Simulation summary

We ran r²SCAN with HSE06 band edges on ZrSi on amorphous HfO2 (remark: a learned potential made the glass; doubtful) and found that its hole barrier is 4.188 eV.

When Hf3Rh5 on ZnO(10-10) is calculated with r²SCAN, the interface energy is -0.27 J/m².

When the MgSiAs2(001)/ZnSe(100) interface, lattice match 2 is calculated with r²SCAN+rVV10 with HSE06 band edges (remark: not checked against measurements), the valence offset (film less substrate) is 0.39 eV and the conduction offset (film less substrate) is -0.20 eV.

When a ScPt(110)/La2Si2O7(011) Schottky contact is calculated with r²SCAN+rVV10 with HSE06 band edges (remark: this method failed a lab check: a barrier's change between two metals on one substrate), the electron barrier is 2.24 eV and the hole barrier is 4.71 eV.

We ran HSE06+SOC on the interface of InAs with In0.5625Ga0.4375As0.8125Sb0.1875 on InP(001) and found that its electron barrier from the first layer into the second is 0.198 eV, its hole barrier from the first layer into the second is -0.110 eV, its calculated first layer's gap is 0.319 eV and its calculated second layer's gap is 0.407 eV.

When Fd-3m C(111) on R-3 BaSnF6(11-20) is calculated with r²SCAN+rVV10, the work of separation is 0.33 J/m², the shortest distance across is 2.76 Å and the interface dipole is -0.35 eV.

When As in place of Si at the interface of Er3Si5(11-21) on Si(001) (1.69×10¹⁴ per cm²) is calculated with HSE (remark: a lone dopant may differ; an idealized interface; the same calculation in r2SCAN failed its lab check), the segregation energy (from the interior of Si) is -1.39 eV, the segregation energy (from the interior of Er3Si5) is -0.53 eV and the partition energy (inside Er3Si5 less inside Si) is -0.87 eV.

When IrRh/a-HfO2 is calculated with r²SCAN (remark: a learned potential made the glass; this method failed a lab check: effective work function on HfO₂), the effective work function is 4.820 eV.

We ran r²SCAN with HSE06 band edges on a Nb3Rh contact on GaP(110) (remark: this method failed its lab check) and found that its electron barrier is 1.05 eV and its hole barrier is 1.18 eV.

When Pca21 Bi2MoO6(100) on I-42m Ag2ZnSnS4(001) is calculated with r²SCAN+rVV10, the work of separation is 0.45 J/m², the shortest distance across is 2.19 Å and the interface dipole is -0.19 eV.

When Fd-3m ZnRh2O4(100) on Cmcm SnSe(010) is calculated with r²SCAN+rVV10 with HSE06 band edges, the valence offset (film less substrate) is -1.51 eV and the conduction offset (film less substrate) is 0.94 eV.

We ran r²SCAN on phosphorus substituted for germanium or silicon at the interface between SiO2 and the Si0.5Ge0.5(001) substrate (1.62×10¹⁴/cm²) (remark: energies inside the oxide are probably several eV too high; an idealized interface; this method failed its lab check) and found that its energy relative to the main interface site (in place of Si, in the first atomic layer of Si0.5Ge0.5) is 2.13 eV, its energy relative to the main interface site (in place of Si, in the interior of SiO2) is 4.64 eV and its energy relative to the main interface site (in place of O, in the interior of SiO2) is 1.00 eV.